DFT results

1. Ti₃IrCo₂ in P-3m1, no. 164, Co-site Ni (Ni_Co) (site 2 of 3), 1/12 substitution: PBEsol density of states N(E) averaged over approximately E_F ± 0.4 eV 0.979 states/eV per atom, spin polarization P close to the Fermi level 11.61 %, net spin magnetisation per cell 11.82 μ_B, largest local spin magnetic moment μ_spin 1.141 μ_B